Formula & Space group & Theory & Cell volume per atom [Å³ per atom] \\
\hline
GaBi & Pm-3m & r²SCAN & 25.2 \\
GeSiCSn & P3m1 & rev-vdW-DF2 & 19.3 \\